DFT results

compound	case	theory	remark	⁷¹Ga C_Q [MHz]	quadrupolar asymmetry parameter η_Q
amorphous InGaO_x (In/Ga = 1/5)	Ga atom (bonded to 4 O; 3.13 Å from the defect) at interstitial H (charge -1; as a hydroxyl; nearest metals Ga at 2.6 Å, Ga at 2.7 Å, Ga at 2.8 Å, Ga at 2.9 Å and Ga at 3.0 Å)	r²SCAN	such values missed their lab check; a learned potential made the glass; metals trap two of the electrons, and in HSE06 such forms are almost never as stable as charge +1; includes a lasting rearrangement of the glass	15.3	0.76